First-principles data

r²SCAN run on C in Si(001) (strain +4%, Δμ_Bi = −0.48 eV) finished: surface energy γ = 0.882 J m⁻², chemical potential at which the surface clears = -1.09 eV, averaged surface stress = -0.437 N/m, separation from the nearest phase boundary = 0.41 eV, E_seg = -0.111 eV
r²SCAN run on Ge in Si(001) (strain −3%, Δμ_Sb = −0.42 eV) finished: surface energy γ = 0.813 J m⁻², averaged surface stress = -0.675 N/m, separation from the nearest phase boundary = 0.57 eV, E_seg = -0.0563 eV